Simulation summary

With r2SCAN+U+rVV10, we obtain for Fr2MnCl4 [I4/mmm] a m_e* (∥ ab) of 0.36 mₑ and an electron effective mass along c of 0.44 mₑ.
Calculations on HfCs2SeS2 [Cmcm] with r2SCAN + spin-orbit coupling yield a r²SCAN energy gap with spin-orbit interaction of 2.24 eV.
With r2SCAN, we obtain for AuNi4Y [F-43m] a N(E_F) of 0.83 per eV per atom.
Calculations on In15Mg4Sr [P4/mmm] with r2SCAN yield an unscreened free-electron (Drude) plasma energy of 6.75 eV, a lowest bare plasma energy over all polarisations of 5.85 eV, a lowest-energy plasmon of 11.29 eV, a plasmonic figure of merit −ε′/ε″ at 633 nm of 2.4, an absorptance averaged over the solar spectrum in the opaque limit of 12 % and a daylight transmission at 10 nm thickness of 17 %.
Calculations on C15 Laves phase Mg2Ce with r2SCAN yield a maximum sphere-projected spin moment of 1.18 μ_B.
With r2SCAN, we obtain for Sc2ZrAl6 [P6/mmm] a bulk elastic modulus of 98 GPa.
Calculations on Co3Mg2P [P6_3/mmc] with r2SCAN yield a N_3d(E_F) of Co in states/(eV·Co atom) of 0.49 and a N_3p(E_F) of P in states/(eV·P atom) of 0.20.
With r2SCAN, we obtain for SnMg2SrGe [I4mm] an average volume of strontium atoms by Bader partitioning of 21.6 Å3, an average volume of magnesium atoms by Bader partitioning of 7.8 Å3, an average volume of tin atoms by Bader partitioning of 48.1 Å3 and an average volume of germanium atoms by Bader partitioning of 43.4 Å3.
Calculations on SrV4S7 [P21/c] with HSE06 yield a calculated VBM–CBM gap of 0.99 eV.
Calculations on ScCuTe2 [P-42_1m] with r2SCAN+rVV10 shifted to the HSE06 gap yield an ordinary refractive index at 589 nm of 4.33 and an index of refraction for c-polarized light (589 nm) of 4.00.
With r2SCAN, we obtain for Au5Rb8Cl [I-4] a chlorine electric field gradient (V_zz) of 0.58 ×10²¹ V/m², a η of the EFG at Cl of 0.00, a modulus of the chlorine nuclear quadrupole coupling e²Qq/h of 1.14 MHz and a highest pure quadrupole resonance frequency of chlorine of 0.570 MHz.
Calculations on YScInAl [F-43m] with r2SCAN yield a real part ε_1 of the complex permittivity for 633 nm light of -0.94 and an optical dielectric constant (imaginary part, 633 nm) of 26.
Calculations on InSe2 [C2/m] with r2SCAN+rVV10 yield an elastic modulus c46 of -0.8 GPa.
Calculations on Ti3Mn2Fe [P4/mmm] with r2SCAN yield a cell volume per atom of 13.6 Å3/atom.
With r2SCAN, we obtain for RhCoLaAs2 [P4/nmm] (remark: metallic, and in good metals electrons carry most of the heat) a Pugh's ductility index (B/G) of 1.89, a compressional wave velocity of 5.31 km/s, a v_t of 2.96 km/s, a Debye sound velocity v_D of 3.30 km/s, a Debye temperature of 379 K and a minimum lattice thermal conductivity of 0.93 W/m-K.
With r2SCAN, we obtain for rhombohedral Sn2K2O3 a formation energy per atom of -1.58 eV per atom.
With r2SCAN+U, we obtain for CoAg2TlF8 [P2/m] an effective mass of holes at an angle of 5° to [10−1] of 6.9 mₑ, an effective mass of holes at an angle of 2° to [101] of 14 mₑ and a m_h* along b of 15 mₑ.
Calculations on PaLi4Se4 [C2/m] with r2SCAN yield an E_above_hull of 8 meV per atom, an E_coh of 4.04 eV per atom, a ρ_calc of 4.11 g/cc and a formation energy with SOC of -1.507 eV per atom.
Calculations on Ni4Ca2SiP3 [P4mm] with r2SCAN yield an imaginary part of the dielectric constant due to interband transitions at 0.5 eV of 51, an imaginary part of the dielectric constant due to interband transitions at 0.75 eV of 32, an imaginary part of the dielectric constant due to interband transitions at 1 eV of 19, an imaginary part of the dielectric constant due to interband transitions at 1.25 eV of 14, an imaginary part of the dielectric constant due to interband transitions at 1.5 eV of 11 and an imaginary part of the dielectric constant due to interband transitions at 2 eV of 8.7.
Calculations on Ga3Mn4V2C3 [C2/c] with r2SCAN yield a N_3d(E_F) of V in states/(eV·V atom) of 0.78, a N_3d(E_F) of Mn in states/(eV·Mn atom) of 0.69, a N_4s(E_F) of Ga in states/(eV·Ga atom) of 0.022, a N_4p(E_F) of Ga in states/(eV·Ga atom) of 0.24 and a N_2p(E_F) of C in states/(eV·C atom) of 0.083.
Calculations on GaIn2Pd4La [R-3m] with r2SCAN yield a modulus of the indium nuclear quadrupole coupling e²Qq/h of 151 MHz, a highest pure quadrupole resonance frequency of indium of 25.2 MHz, a gallium electric field gradient (V_zz) of 0.05 ×10²¹ V/m², a η of the EFG at Ga of 0.00, a modulus of the gallium nuclear quadrupole coupling e²Qq/h of 0.226 MHz and a highest pure quadrupole resonance frequency of gallium of 0.113 MHz.
Calculations on PuEuF6 [R-3m] with r2SCAN+U yield a cell volume per atom of 23.4 Å3/atom.
Calculations on CeNaBr4 [C2/m] with r2SCAN+rVV10 yield a shortest Ce–Br bond length of 2.85 Å and a shortest Na–Br bond length of 2.96 Å.
Calculations on HfMn2Ge4O12 [P4/nbm] with r2SCAN+U yield a maximum sphere-projected spin moment of 4.22 μ_B, an average spin splitting within 1 eV below the valence band maximum of 0.008 eV, a splitting between spin-up and spin-down bands averaged over the bottom 1 eV of empty states of 0.017 eV and a total energy of the lowest non-AM ordering minus that of the lowest AM ordering of 0.5 meV per magnetic atom.
Calculations on FrLiSO3·2H2O [Cm] with r2SCAN shifted to the HSE06 gap yield a zero-frequency electronic refractive index of 1.60, a high-frequency relative permittivity of 2.54, a real part of the complex refractive index at 589 nm of 1.61, a double refraction at long wavelengths of 0.027, an optical anisotropy Δn (589 nm) of 0.029 and an Abbe number V_d of 54.
Calculations on C13H13N5O6 [P-1] with r2SCAN + spin-orbit coupling yield a spin splitting ΔE_VB of 0.00 meV, a coefficient α of the SOC-induced valence-band spin splitting of 0.00 eV Å, a conduction-band spin splitting Δ_c of 0.00 meV and a conduction band spin splitting parameter α_c of 0.00 eV Å.
With r2SCAN+rVV10, we obtain for In2I2Br [P1] a per-atom electron population of the occupied In(5s) states of 1.7, an indium 5s band centre (filled states only, valence band top at zero) of -3.20 eV, a per-atom electron population of the occupied In(5p) states of 1.1, a per-atom electron population of the occupied I(5p) states of 5.2, an iodine 5p band centre (filled states only, valence band top at zero) of -2.18 eV and a per-atom electron population of the occupied Br(4p) states of 5.3.
Calculations on NiSbAsO6 [P-31c] with r2SCAN+U yield a mean Bader charge on nickel atoms of 1.44 e, a mean Bader charge on antimony atoms of 3.07 e, a mean Bader charge on arsenic atoms of 2.86 e and a mean Bader charge on oxygen atoms of -1.23 e.
With r2SCAN, we obtain for PtCoSc3 [P-1] a per-atom electron population of the occupied Sc(3d) states of 1.9, an E_F-referenced center of mass of the occupied Sc 3d partial DOS of -1.94 eV, a per-atom electron population of the occupied Co(3d) states of 8.0, an E_F-referenced center of mass of the occupied Co 3d partial DOS of -1.77 eV, a per-atom electron population of the occupied Pt(5d) states of 9.0 and an E_F-referenced center of mass of the occupied Pt 5d partial DOS of -3.76 eV.
With r2SCAN+rVV10, we obtain for Cs2PaCl6 [P-3m1] a cell volume per atom of 32.1 Å3/atom.
Calculations on CaSe2O5 [Pbca] with r2SCAN shifted to the HSE06 gap yield a zero-frequency electronic refractive index of 1.85, a high-frequency relative permittivity of 3.41, a real part of the complex refractive index at 589 nm of 1.88, a double refraction at long wavelengths of 0.122, an optical anisotropy Δn (589 nm) of 0.134 and an Abbe number V_d of 34.
Calculations on Sc8CO3N3 [R-3m] with r2SCAN yield a ρλ along the worst axis of 17.7 ×10⁻¹⁶ Ω m².